yttrium orthoaluminate (YAlO3) in No. 167 / HSE / theoretical VBM–CBM gap 6.81 eV